Simulation summary

Substitutional bismuth on the tin site in Au2In3Sn (space group R3m, No. 160) (1 in 4) was studied in DFT (PBEsol), where its substitution energy E_sub equals 0.41 eV.
Si substituting for Ge (next to 4 Ge) in Sn3Ge5 (space group R3) (1 in 20) was studied in PBE+rVV10L (remark: doubtful: it includes the strain energy of another functional's geometry), where its substitution energy E_sub equals 0.16 eV.
Substitutional arsenic on the selenium site (next to 3 W) in WMoSe2S2 (space group P3m1, No. 156) (1 in 8) was studied in DFT (PBE) (remark: doubtful: it includes the strain energy of another functional's geometry), where its substitution energy E_sub equals 1.51 eV.
Within DFT (PBE), O substituting for N in Ga2NP (space group P-4m2) (1 in 8) (remark: doubtful: it includes the strain energy of another functional's geometry) is found to have a substitution energy E_sub of -2.15 eV.
Substitutional phosphorus in cubic diamond (C) (1 in 54) was studied in DFT (r2SCAN) (remark: doubtful: it includes the strain energy of another functional's geometry), where its substitution energy E_sub equals 6.79 eV.
Substitutional tantalum on the zirconium site in ZrAgCu4 (space group F-43m, No. 216) (1 in 4) was studied in DFT (PBE) (remark: doubtful: it includes the strain energy of another functional's geometry), where its substitution energy E_sub equals 1.62 eV.
Within DFT (r2SCAN), substitutional silicon on the indium site in AuIn2 (space group Fm-3m, No. 225) (1 in 16) is found to have a substitution energy E_sub of 1.16 eV.
Within DFT (PBE), Ge substituting for Sb (next to 2 Se and 4 Te) in Sb4SeTe5 (space group P-1) (1 in 12) (remark: doubtful: it includes the strain energy of another functional's geometry) is found to have a substitution energy E_sub of 0.27 eV.